Computed values

r²SCAN + spin-orbit coupling gives the silver bismuth tin sulfide AgBiSnS3 (space group P2_1/m) a r2SCAN gap with the coupling of 0.94 eV.